First-principles data

HSE06 gives a vacancy on the Ga sublattice complexed with Ga-site Sn (V_Ga–Sn_Ga) in wurtzite GaN [P6₃mc] (ground-state structure at each charge state q) (remark: not checked against measurements) a formation energy change ΔE_form of the defect in charge state 0 for a -1.5% hydrostatic change in cell volume of 153 meV, a formation energy change ΔE_form of the defect in charge state 0 for a +1.5% hydrostatic change in cell volume of -164 meV, a formation energy at -2% (001) biaxial strain relative to the unstrained crystal, q = 0 of 285 meV, a formation energy at +2% (001) biaxial strain relative to the unstrained crystal, q = 0 of -420 meV, a formation energy at -1% strain under [100] uniaxial stress relative to the unstrained crystal, charge state 0, energetically most favourable orientation of 50 meV and a formation energy at +1% strain under [100] uniaxial stress relative to the unstrained crystal, charge state 0, energetically most favourable orientation of -70 meV.
r²SCAN+rVV10 gives the band of the O-H stretch of weakly hydrogen-bonded OH bonded to Si (the higher in wavenumber of 2 such; one mode per cell) at the reacting site after the step O-SiMe3* + ZnEt2 → O-ZnEt* + SiMe3Et (earlier: SiMe3(NMe2) binds at O-H and loses NMe2 as HNMe2) on Q³ α-cristobalite SiO₂(101) surface (4.9 SiOH nm⁻²) (supercell cross-section 1.6 nm²) (remark: such values missed their lab check in r2SCAN+rVV10; the product may have lower forms; rough for a hydrogen-bonded group) an anharmonic wavenumber estimated from a Morse potential of 3545 cm⁻¹.
ωB97M(2) with measured sublimation enthalpies and rev-vdW-DF2's formation energy of the solid gives the reaction Sc(Me-amd)Cp2(g) + SiH4(g) → ScSi(s) + 5/2 CpH(g) + 3/2 HCN(g) + 13/4 H2(g) + 1/4 N2(g) (Me-amd: N,N'-dimethylacetamidinate) (remark: the same calculation in ωB97M-V missed its lab check) a ΔH_298K for the reaction of 5.18 eV.
r2SCAN predicts that As-core undissociated 60° dislocation with C on the Ga site, in GaAs [F-43m] (Burgers vector 1/2⟨110⟩, line along ⟨110⟩, glide plane (111), core structure: glide set, with a 5/7 ring and a single period, one defect per 16.0 Å of line) (remark: this method missed its lab check in Si; includes the potential of a charged line, which depends on the cell) has a binding energy to the dislocation in charge state +1 (positive = attractive) of 1.33 eV.
PBEsol on HSE06 geometries predicts that Ga on Al's site next to Ti on Al's site in wurtzite AlN [P63mc] (charge 0, spin 1/2, about C1 symmetry, nucleus: Al with 4 N at 1.87 to 1.90 Å, 3.15 Å from the atom with the most spin) has a ²⁷Al nuclear quadrupole coupling constant (NQCC) of 1.75 MHz and a site spin magnetisation (Voronoi-cell integration) of 0.005 electrons.
r2SCAN predicts that Ni₂Si [Pnma] (Co₂Si-type phase, cell edges b < a < c, stretched along [001] with zero transverse and shear stresses) has a deformation energy ΔE at 1% strain in tension of 0.8 meV per atom, a deformation energy ΔE at 2.5% strain in tension of 4.9 meV per atom, a deformation energy ΔE at 5% strain in tension of 17.3 meV per atom, a deformation energy ΔE at 7.5% strain in tension of 34.9 meV per atom, a deformation energy ΔE at 10% strain in tension of 55.2 meV per atom and a deformation energy ΔE at 12.5% strain in tension of 76.5 meV per atom.
r²SCAN on HSE06 geometries gives a Ge vacancy complexed with a substitutional C atom (V_Ge–C_Ge) in Ge-I (at the measured lattice, charge -1, spin 1/2, about Cs symmetry, nucleus: Ge with 1 C at 1.99 Å and 3 Ge at 2.48 to 2.51 Å, 1.99 Å from the atom with the most spin, mean of 3 alike) (remark: sensitive to the k-mesh; the isotropic part lacks core polarization) an isotropic ⁷³Ge hyperfine constant of 9.01 MHz and a b(⁷³Ge) (hyperfine tensor with A∥ = a + 2b) of -0.58 MHz.
r²SCAN on r²SCAN+rVV10 geometries gives a C atom (in C7H9Ru; bonded to 3 C and Ru) of the adsorbed product of the step Ru(EtCp)2 → Ru(EtCp)* + EtCp* on bare Ir(111) (coverage 0.98 per nm²) (remark: the product may have lower forms) a Bader charge on C in the ground state of -0.07 e, a final-state Bader charge of C, including the core-hole charge of -1.19 e and a ΔN_Bader of the adsorbate (core-hole state minus ground state, overestimates charge transfer) of 0.88.
RPBE//r²SCAN+rVV10 gives the reaction O2 → O* + O* (dissociative adsorption) on clean platinum (111) surface (periodic surface cell, 1.07 nm²) (remark: r2SCAN+rVV10 missed its lab check on barriers; its electronic state is in doubt) an activation barrier relative to the adsorbed state of 0.38 eV, an apparent activation energy (TS relative to the separated reactants) of 0.50 eV, a reverse barrier of 0.48 eV and an effective energy barrier (largest climb from any state to any later state on the path) of 0.50 eV.
TASK predicts that H-decorated P_Si near the (001) Si–HfO₂ interface (0.4 Å into the silicon from its upper (001) interface with HfO₂ (interface 1)) (remark: one site in one model; a metastable level in HSE06; the passivant doesn't stay bonded at the defect; includes a wider rearrangement of the stack; the same calculation in HSE06 missed its lab check) has an E_t − E_v (+2/+1), Si of 0.99 eV.
HSE06 on r²SCAN geometries predicts that MgZnO2 (Pmc21) with Ce on 6.25% of the Zn sites (1.3×10²¹ cm⁻³) (ordered alloy, periodic array of neutral dopants, at the undoped r2SCAN lattice, no spin-orbit coupling) (remark: this method missed its lab check) has a calculated ΔE_g (undoped host, same electron density, jellium background) of -0.164 eV, an increase in the optical gap ΔE_g,opt (undoped host, equal electron density in jellium) of 0.994 eV, an electron effective mass from the plasma frequency (undoped host in jellium, same n) of 0.473 mₑ and an unscreened Drude plasma energy with the dopants replaced by jellium at the same free-electron density of 1.96 eV.
DD-PBE0 on HSE06 geometries predicts that Hf-site W complexed with Hf-site Sc (W_Hf–Sc_Hf) in m-HfO₂ (charge +2, spin 1/2, about C1 symmetry, nucleus: Hf with 7 O at 2.04 to 2.25 Å, 2.25 Å from the atom with the most spin) has a site spin magnetisation (Voronoi-cell integration) of -0.011 electrons.
RPBE//rev-vdW-DF2 predicts that CH₃CH₂I(ads) → CH₃CHI(ads) + H(ads) on Ru(0001) with 0.6 nm⁻² of preadsorbed para-cymene (1.59 nm² cell, cymene: p-cymene) (remark: only an estimate, as no saddle converged; further bonds break past the saddle; the top lies below the separated reactants or products) has a transition-state energy relative to the adsorbed reactant of 0.72 eV and a reverse E_a relative to isolated adsorbed products of -1.05 eV.
ωB97M-V//r²SCAN+rVV10 gives the reaction In(CH3COO)* + 2 F* → In vacancy + InF2(CH3COO)(g) at a top In atom (originally bonded to 3 O and 3 F) on fluorinated In₂O₃(111) surface of the bixbyite phase at a F coverage of 3.4 nm⁻² (1.78 nm^2 surface supercell) (remark: not checked against measurements; a state may be metastable) an energy required for desorption of the etch product of 6.25 eV.
r2SCAN predicts that an O atom (bonded to 1 In and 2 Ga; 2.35 Å from the defect) at an O vacancy holding two H (charge 0; as two H on metals; the missing O was bonded to 1 In and 2 Ga; nearest metals Ga at 2.0 Å, Ga at 2.2 Å, In at 2.3 Å, Ga at 2.8 Å and Ga at 3.5 Å) in amorphous In-Ga oxide (In:Ga = 1:2) (remark: such values missed their lab check; a learned potential made the glass; the sign means little, as η is near 1) has a nuclear quadrupole coupling constant C_Q of ¹⁷O of 4.89 MHz and an asymmetry parameter of the nuclear quadrupole interaction of 0.91.
r2SCAN predicts that Al-site P (P_Al) in corundum (Al₂O₃) (charge -4, C1 symmetry, atom: the defect's P, with 2 O and 2 Al as neighbours) has a largest eigenvalue of the on-site force-constant matrix (all other atoms held fixed) of 26.3 eV/Å², a second-largest eigenvalue of the single-atom Hessian (all other atoms frozen) of 22.2 eV/Å² and a self-force constant along the softest principal axis with the rest of the lattice frozen of 16.2 eV/Å².